| crystal | space group | system | functional | result |
|---|---|---|---|---|
| ScLuAlInO6 | R3 | - | PBE | me* 0.41 mₑ |
| AgO | P42/mmc | +0.8% biaxial strain in the (001) plane | LDA | near-Fermi-level density of states (DOS, window half-width ≈ 0.2 eV) 0.432 states/eV per atom; average Fermi velocity 3.648 10⁵ m/s |
| SiPBr | Ima2 | +3% uniaxial deformation along [001] | PBE+D3(BJ) | E_strain 0.752 meV/atom; tension-positive uniaxial stress 0.325 GPa |
| GeSi3O8 | P-4 | - | mBJ | calculated energy band gap 7.89 eV |
| KLiS2 | P3m1 | - | GW (G₀W₀@PBE) | calculated energy band gap 3.12 eV |
| tetragonal WO3 | P4/nmm | under biaxial strain of -3% in the (110) plane | SevenNet-l3i5 (machine-learned potential) | E_strain 47.44 meV/atom; ⟨σ∥⟩ (tension positive) -19.48 GPa |
| LiFeMnO4 | Imma | - | PBE | near-Fermi-level density of states (DOS, window half-width ≈ 0.4 eV) 0.534 states/eV per atom; spin polarisation of the electronic states near the Fermi level -45.49 %; maximum local spin moment 2.711 μ_B |
| Mg3CdF8 | Pmmm | - | PBEsol | softest optical mode frequency at q = 0 (negative if unstable) 41.60 cm^-1 |